PBEsol predicts that NbPd2 (Immm) (at 12 GPa) has a density of states within about 0.2 eV of the Fermi energy of 0.574 states/eV per atom and a mean Fermi velocity ⟨v_F⟩ of 5.940 10⁵ m/s.
mBEEF gives Pb₂SnZnTe₄ (P4/mmm) (at 2 GPa) a density of states within about 0.2 eV of the Fermi energy of 0.176 states/eV per atom.